Simulation summary

* a stack of α-In2Se3 (fourfold side up), α-In2Se3 (fourfold side down) and α-In2Se3 (fourfold side down) (bottom to top) in AcBbA CaAbC BcCaB stacking, sites lettered from the bottom, anions in capitals: r²SCAN+rVV10 (remark: not checked against measurements; rough, as the gap is nearly or fully closed) contribution of layer 2 from the bottom to the conduction band minimum 51 %, contribution of layer 3 from the bottom to the conduction band minimum 5 %